HSE06 predicts that a neutral Te vacancy defect (VTe) (site 2 of 3) in Sr2GeTe4 [No. 40] (28-atom cell, μi = μi(pure element)) has a formation energy E_f of 1.66 eV.
HSE06 predicts that Ta3VPt4 intermetallic [No. 42] has a mean atomic volume of 15.7 Å³/atom.
LDA predicts that the (001) surface of Zr2RhNi6 intermetallic [No. 12] (d_slab = 6.0 Å) has a vacuum work function of 4.80 eV.
PBEsol predicts that H2MnOCl2 [No. 62] has a computed width of the largest electronic gap close to EF of 1.554 eV and a computed ε(lowest unoccupied) − ε(highest occupied) of 1.554 eV.
HISS predicts that CdHg2SSe2 [No. 36] has a computed direct band gap of 0.974 eV and a reciprocal of the direction-averaged inverse hole effective mass of 0.214 m_0.
PBEsol predicts that the (010) surface of MnFe4Ni intermetallic [No. 38] (d_slab = 7.1 Å) has a mean density of states in a window of roughly ±0.2 eV centred on EF of 1.313 states/eV per atom, an electron spin polarization in an energy window around EF of -21.61 % and a highest spin moment of any atom of 3.754 μB.
r²SCAN gives S substituting for Cl in a sheet of RuTlOCl4 (1 in 16) (remark: doubtful) a vacuum work function of 6.77 eV.
PBEsol predicts that V4Mo3Fe intermetallic [No. 123] has a mean density of states in a window of roughly ±0.4 eV centred on EF of 0.798 states/eV per atom, an electron spin polarization in an energy window around EF of 13.62 % and a highest spin moment of any atom of 1.086 μB.
HLE16 predicts that the (10-10) surface of rubidium thallium iodide (RbTlI2) [No. 166] (d_slab = 5.8 Å) (remark: doubtful: a label or description may not fit the structure that was computed) has an ionization potential (IP) of 6.57 eV.
PBEsol predicts that double perovskite MgLa2PtO6 has an aggregate shear-wave velocity VS of 2.859 km/s and a ΘD (elastic) of 412.7 K.
MS1 predicts that a neutral Si vacancy defect (VSi) in CaFe2SiP [No. 107] (cell size N_atoms = 25) (remark: doubtful: the cells may be in different spin or electronic states, so their differences needn't come from the stated change) has a mean density of states in a window of roughly ±0.4 eV centred on EF of 0.457 states/eV per atom and a cell spin magnetic moment of 12.12 μB.
HSE06 gives a neutral Pd vacancy defect (VPd) (next to 9 Pd and 3 Zn) in Pd5Zn intermetallic [No. 189] (cell size N_atoms = 36) a mean density of states in a window of roughly ±0.4 eV centred on EF of 0.817 states/eV per atom.
HSE06 gives a (110) film of LaYAgCu (about 8 Å thick, with Cd for the outermost Ag) a vacuum work function of 3.28 eV.
HSE06 predicts that a substitutional As impurity at the N site (AsN) in Ba4N2FBr [No. 166] (1 in every 8 substituted) has a ΔE_sub of -0.72 eV.
rVV10 predicts that plutonium bromide (PuBr3) [No. 63] has a magnetic moment per atom of 1.25 μB/atom.
r²SCAN predicts that Pb substituting for Ir in LaIrSiN [P4/nmm] (1 in 8) has a mean density of states in a window of roughly ±0.4 eV centred on EF of 0.323 states/eV per atom.
PET-OMat-S+D3(BJ) (machine-learned potential) gives Re substituting for Cd in chalcopyrite CdSnP2 [I-42d] (1 in 10) a ΔE_sub of 1.73 eV.
LDA gives rubidium lithium bismuth chloride (RbLi2BiCl6) [No. 148] (remark: doubtful: it includes the strain energy of another functional's geometry) a formation energy per atom of -1.71 eV/atom.
r²SCAN gives Ge substituting for Al (next to 2 Al, 6 Co and 4 Ni) in CoNiAl [I41md] (12.5% Ge) a cell parameter a of 3.521 Å, a c lattice constant of 22.37 Å, a mean distance between the dopant and its 12 nearest neighbours of 2.556 Å and a change in cell volume per atom of 0.159 %.
rVV10 gives GaAlSe3 [Cmc21] (remark: without LO-TO splitting) a highest-frequency Γ mode without LO–TO splitting of 312 cm^-1.
r²SCAN predicts that the (10-10) surface of Ti5Ni7 intermetallic [No. 164] (d_slab = 8.2 Å) has a surface formation energy of 2.30 J/m2.
r²SCAN gives a substitutional As impurity at the Te site (AsTe) (next to 3 Ba, 2 Ca and 1 Sr) in barium strontium calcium telluride (Ba2SrCaTe4) [No. 10] (doped with 4.17% arsenic) a cell spin magnetic moment of 1 μB and a highest spin moment of any atom of 0.598 μB.
r²SCAN gives Cu4Rh2Ti5Al [I4mm] (remark: doubtful: the cell and its end members may not have kept one structure) a mixing enthalpy with respect to P4/mmm Cu2RhAl3 and P4/mmm Cu2RhTi3 of -45.67 meV atom⁻¹.
BEEF-vdW predicts that a neutral Bi vacancy in a sheet of ZnBi2F12 (30-atom cell) has a computed width of the largest electronic gap close to EF of 1.310 eV and a computed ε(lowest unoccupied) − ε(highest occupied) of 0.129 eV.
r²SCAN gives neutral B in an interstitial position (B_{i}) in CaYIr4 intermetallic [No. 216] (24-atom cell, μi = μi(pure element)) a formation energy E_f of 1.43 eV.
BEEF-vdW predicts that the (10-10) surface of LaCuGa [P-62m] (18.2 Å film) has a vacuum work function of 3.01 eV.
r²SCAN gives a substitutional Sn impurity at the Sb site (SnSb) (5-fold site) in lanthanum platinum nickel antimonide (La2PtNi4Sb3) [No. 21] (1 in every 9 substituted) a mean density of states in a window of roughly ±0.4 eV centred on EF of 0.696 states/eV per atom.
vdW-DF-C09 gives Cd substituting for Ag in BaAgBi [P4/nmm] (1 in 8) a computed ε(lowest unoccupied) − ε(highest occupied) of 0.000 eV.
r²SCAN gives Nb substituting for Ta in TaIr5Al4 [P4/mmm] (1 in 4) a mean density of states in a window of roughly ±0.4 eV centred on EF of 0.192 states/eV per atom.
HSE06 predicts that the (100) surface of chromium phosphide (CrP2) [No. 12] (d_slab = 14.1 Å) has a computed Eg of 0.00 eV.
HSE06 predicts that a substitutional Ni impurity at the Mo site (NiMo) in tantalum molybdenum nitride (TaMoN) [No. 129] (1 in every 8 substituted) has a mean density of states in a window of roughly ±0.4 eV centred on EF of 0.280 states/eV per atom.
PBEsol gives In4GaAs3Sb2 [Cm] a ΘD (elastic) of 228.5 K.